First-principles data

Within optB88-vdW//rev-vdW-DF2, CHCHCHCHC adsorbed on Al-terminated θ-CuAl2(001) (remark: the same calculation in rev-vdW-DF2 missed its lab check) is found to have a formation energy (reference species: CH4(g), H2(g)) of 5.50 eV.